## zinc tin antimonide (ZnSnSb2) [R3m, rhombohedral], (11-20) slab, t_film = 8.9 Å
LDA results
remark: doubtful
workfunction: 4.62 eV

## CsHClF [Ima2, orthorhombic], (010) slab, t_film = 10.3 Å
LDA results
IP: 6.71 eV

## ZnMgSe2, (11-20) film, t_film ≈ 8 Å, surface ∥ parent {110}_cubic, outermost Se → O
HSE06+D3(BJ)-ATM results
CBM depth below vacuum: 3.25 eV

## Al4TaTi [Amm2, orthorhombic]
TPSS results
electronic DOS in a window of about ±0.4 eV centered on the Fermi energy: 0.426 states/eV per atom